1. A15 Mo3Al (Pm-3n), r2SCAN structure: r2SCAN + Boltzmann transport with a constant mean free path (remark: not checked against measurements) relative resistivity change in a transverse magnetic field (orbital effect, averaged over three axes, B times mean free path of 100 T nm) 1.6 %, relative resistivity change in a transverse magnetic field (orbital effect, averaged over three axes, B times mean free path of 1000 T nm) 35 %, longitudinal orbital MR (three-axis average, field × mean free path = 100 T nm) 0.46 %, longitudinal orbital MR (three-axis average, field × mean free path = 1000 T nm) 3.6 %
2. a-Si3N4 with 4.3 NH2/nm² and 4.3 NH/nm², tricarbonyl(1,3-cyclohexadiene)ruthenium adsorbed on a full inhibitor layer of acetic acid (bound by AcOH + NH2* → C2H3O2* + NH3; 4.3 per nm²), 1.16 nm² periodic slab model: HSE06-D3(BJ)//r2SCAN+rVV10 (remark: not checked against measurements; one patch of a glass that a learned potential made; the slab has a lower form) E_ads of the molecule (negative = bound) -0.75 eV
3. cubic Y2O3 (Ia-3), Ge migration by the interstitial mechanism, path: the lowest for long-range travel, charge +4: GGA-PBEsol (remark: not checked against measurements) diffusion energy barrier 1.80 eV, activation volume for migration (positive when the barrier increases with pressure) -5.8 Å^3, dE_m/dε for in-plane biaxial strain, (001) plane (ε > 0 in tension, min. over orientations) -79 meV/%, strain derivative of the migration barrier for biaxial strain in the (001) plane (tensile positive), maximum over orientations 145 meV/%, smallest signed change in migration barrier per unit tensile strain over all orientations, uniaxial stress along [110] -105 meV/%, (∂E_m/∂ε)_max over orientations, uniaxial stress along [110], tension positive 117 meV/%
4. the reaction SiH2N(CH3)2* → SiHN(CH3)2* + H* on Ru/Si-terminated CsCl-type RuSi(110): rev-vdW-DF2 stretched Si-H bond length in the TS geometry (bond breaking) 3.47 Å, modulus of the imaginary harmonic frequency of the transition structure on a rigid slab 495 cm^-1, net adsorbate charge at the transition state from Bader analysis -0.09 e, zero-point energy correction to the forward activation energy -0.09 eV
5. alpha-quartz SiO2, complex formed by a F-for-O substitution and a C-for-Si substitution, charge 0, C1 symmetry, atom: the defect's F, with 1 Si as neighbours: r2SCAN meta-GGA Einstein frequency along the stiffest axis (all other atoms fixed) 728 cm^-1, single-atom vibrational frequency along the axis of intermediate stiffness with all other atoms frozen 233 cm^-1, ν̃_E (softest axis, all other atoms fixed) 228 cm^-1
6. a-InGaZnO4 (low density, 5.53 g/cc), Zn atom (bonded to 4 O; 3.82 Å from the defect) at interstitial H (charge +1; as a hydroxyl; nearest metals Ga at 2.3 Å, In at 2.8 Å, In at 2.9 Å, In at 3.2 Å and In at 3.3 Å): r2SCAN meta-GGA (remark: not checked against measurements; a learned potential made the glass; without the cell's charged background, about 0.2 eV higher per unit of positive charge; with the core hole its sign may differ) initial-state chemical shift of the Zn 1s binding energy from its mean in the defect-free film 0.78 eV, Zn 1s binding energy shift without final-state effects, relative to the same atom in the absence of the defect 0.24 eV
7. gas-phase ion-pair formation e⁻ + ZnEt(OH) → Zn(OH)⁻ + C2H5⁺ + e⁻: CCSD(T)//ωB97X-D3(BJ) (remark: not checked against measurements) thermochemical reaction threshold ΔE(0 K) 9.64 eV
8. reaction Cu(dmap)* → Cu* + dmap* on Cu(111), dmap: 1-dimethylamino-2-propoxide: RPBE//rev-vdW-DF2 (remark: this method puts whole depositions too far uphill) ΔE_rxn (species adsorbed separately) 0.52 eV